Within LAK on r²SCAN geometries, an In atom (bonded to 5 O at 2.03 to 2.18 Å) in low-density amorphous InGaZnO4 (5.24 g/cm³) (defect-free, quenched sample 4) (remark: such values missed their lab check, which had only other elements; a learned potential made the glass) is found to have a quadrupole coupling C_Q of ¹¹⁵In of -167 MHz.